DFT results

NZnZr2(11-20) [R-3m], film thickness 6.5 Å
functional: HISS+SOC
work function Φ: 3.1 eV

NTiZr(001) [C2/m], film thickness 19.7 Å
functional: HSE06 hybrid DFT
work function Φ: 3.8 eV

BaFGaSb(100) [P4/nmm], film thickness 7.2 Å
functional: r2SCAN+D3(BJ)-ATM+SOC
remark: doubtful
work function Φ: 3.0 eV

Rh2Ta(010) [Cmmm], film thickness 6.0 Å
functional: MVS
work function Φ: 4.8 eV

Nb5Al [Cmmm], (010) surface, 6.8 Å film
functional: r2SCAN+SOC
work function Φ: 4.8 eV

PtTa(110) [P4/mmm], film thickness 5.9 Å
functional: BEEF-vdW
work function Φ: 4.7 eV

NbTe8V3 [R-3m], isolated sheet, number of layers: 2
functional: DFT-LDA
remark: doubtful: the cells may differ in a second way, such as a distortion that only some of them made, so their differences needn't come from the stated change
work function Φ: 5.0 eV

NbW(010) [Amm2], film thickness 9.6 Å
functional: HSE06 hybrid DFT
work function Φ: 3.9 eV

Sc2Zn(100) [I4/mmm], film thickness 6.5 Å
functional: HSE06 hybrid DFT
work function Φ: 3.3 eV

HfMn2Ta(110) [P4/mmm], film thickness 6.5 Å
functional: HSE06 hybrid DFT
remark: doubtful
work function Φ: 4.4 eV

Cu2Ge(100) [P4/nmm], film thickness 9.2 Å
functional: DFT-LDA
work function Φ: 4.9 eV

Mg3Rh2Zn4(100) [C2/m], film thickness 16.6 Å
functional: HSE06 hybrid DFT
work function Φ: 3.8 eV